Calculated properties

* CsThAu4 (P6/mmm): PBEsol smallest principal value of the phonon-limited resistivity tensor at 300 K with spin-orbit coupling (SOC) 15.25 μΩ-cm, ρ_max/ρ_min over crystal directions (SOC included) 31.27, electrical resistivity due to phonon scattering at 77 K in the Ziman approximation, with spin-orbit interaction 5.13 μΩ-cm, phonon-limited TCR at 300 K with SOC 0.34 % per K, τ_Drude (300 K, SOC) 12.1 fs, ħω_p (PBEsol+SOC) 4.24 eV
* strontium actinium platinum antimonide SrAcPt2Sb2 (P-3m1, #164): PBEsol smallest principal value of the phonon-limited resistivity tensor at 300 K with spin-orbit coupling (SOC) 24.56 μΩ-cm, ρ_max/ρ_min over crystal directions (SOC included) 27.94, electrical resistivity due to phonon scattering at 77 K in the Ziman approximation, with spin-orbit interaction 7.84 μΩ-cm, phonon-limited TCR at 300 K with SOC 0.343 % per K, τ_Drude (300 K, SOC) 12.5 fs, ħω_p (PBEsol+SOC) 3.28 eV
* LiPt (P-6m2): PBEsol smallest principal value of the phonon-limited resistivity tensor at 300 K with spin-orbit coupling (SOC) 4.25 μΩ-cm, ρ_max/ρ_min over crystal directions (SOC included) 3.47, electrical resistivity due to phonon scattering at 77 K in the Ziman approximation, with spin-orbit interaction 0.90 μΩ-cm, phonon-limited TCR at 300 K with SOC 0.364 % per K, τ_Drude (300 K, SOC) 22.6 fs, ħω_p (PBEsol+SOC) 6.23 eV
* cubic rhenium(VI) oxide: PBEsol smallest principal value of the phonon-limited resistivity tensor at 300 K with spin-orbit coupling (SOC) 5.78 μΩ-cm, ρ_max/ρ_min over crystal directions (SOC included) 1, electrical resistivity due to phonon scattering at 77 K in the Ziman approximation, with spin-orbit interaction 0.32 μΩ-cm, phonon-limited TCR at 300 K with SOC 0.552 % per K, τ_Drude (300 K, SOC) 26.5 fs, ħω_p (PBEsol+SOC) 5.65 eV
* B2 IrAl (Pm-3m, #221): PBEsol smallest principal value of the phonon-limited resistivity tensor at 300 K with spin-orbit coupling (SOC) 4.66 μΩ-cm, ρ_max/ρ_min over crystal directions (SOC included) 1, square-wire resistivity ρ (w = 8 nm, T = 300 K, SOC included) 40.0 μΩ-cm
* BaPt intermetallic (P63/mmc, #194): PBEsol smallest principal value of the phonon-limited resistivity tensor at 300 K with spin-orbit coupling (SOC) 38.07 μΩ-cm, ρ_max/ρ_min over crystal directions (SOC included) 1.18, electrical resistivity due to phonon scattering at 77 K in the Ziman approximation, with spin-orbit interaction 9.07 μΩ-cm, phonon-limited TCR at 300 K with SOC 0.34 % per K, τ_Drude (300 K, SOC) 29.7 fs, ħω_p (PBEsol+SOC) 2.03 eV
* Li2PtAl (F-43m): PBEsol smallest principal value of the phonon-limited resistivity tensor at 300 K with spin-orbit coupling (SOC) 7.57 μΩ-cm, ρ_max/ρ_min over crystal directions (SOC included) 1, electrical resistivity due to phonon scattering at 77 K in the Ziman approximation, with spin-orbit interaction 1.09 μΩ-cm, phonon-limited TCR at 300 K with SOC 0.39 % per K, τ_Drude (300 K, SOC) 12.9 fs, ħω_p (PBEsol+SOC) 7.07 eV
* HfTiOs2 intermetallic (Fm-3m, #225): PBEsol smallest principal value of the phonon-limited resistivity tensor at 300 K with spin-orbit coupling (SOC) 6.55 μΩ-cm, ρ_max/ρ_min over crystal directions (SOC included) 1, electrical resistivity due to phonon scattering at 77 K in the Ziman approximation, with spin-orbit interaction 0.84 μΩ-cm, phonon-limited TCR at 300 K with SOC 0.38 % per K, τ_Drude (300 K, SOC) 74.9 fs, ħω_p (PBEsol+SOC) 3.16 eV
* lithium platinum hydride LiPtH2 (R-3m, #166): PBEsol smallest principal value of the phonon-limited resistivity tensor at 300 K with spin-orbit coupling (SOC) 3.98 μΩ-cm, ρ_max/ρ_min over crystal directions (SOC included) 120.81, electrical resistivity due to phonon scattering at 77 K in the Ziman approximation, with spin-orbit interaction 1.01 μΩ-cm, phonon-limited TCR at 300 K with SOC 0.364 % per K, τ_Drude (300 K, SOC) 33.6 fs, ħω_p (PBEsol+SOC) 4.95 eV
* LiPt2Cu intermetallic (R-3m, #166): PBEsol smallest principal value of the phonon-limited resistivity tensor at 300 K with spin-orbit coupling (SOC) 4.15 μΩ-cm, ρ_max/ρ_min over crystal directions (SOC included) 4.91, electrical resistivity due to phonon scattering at 77 K in the Ziman approximation, with spin-orbit interaction 0.92 μΩ-cm, phonon-limited TCR at 300 K with SOC 0.361 % per K, τ_Drude (300 K, SOC) 23.2 fs, ħω_p (PBEsol+SOC) 6.10 eV
* CoPtBe2 intermetallic (Fm-3m, #225): PBEsol smallest principal value of the phonon-limited resistivity tensor at 300 K with spin-orbit coupling (SOC) 3.27 μΩ-cm, ρ_max/ρ_min over crystal directions (SOC included) 1, square-wire resistivity ρ (w = 8 nm, T = 300 K, SOC included) 13.8 μΩ-cm
* sodium calcium copper antimonide NaCa2Cu3Sb3 (P-6m2, #187): PBEsol smallest principal value of the phonon-limited resistivity tensor at 300 K with spin-orbit coupling (SOC) 15.78 μΩ-cm, ρ_max/ρ_min over crystal directions (SOC included) 16.20, electrical resistivity due to phonon scattering at 77 K in the Ziman approximation, with spin-orbit interaction 4.39 μΩ-cm, phonon-limited TCR at 300 K with SOC 0.351 % per K, τ_Drude (300 K, SOC) 20.5 fs, ħω_p (PBEsol+SOC) 3.23 eV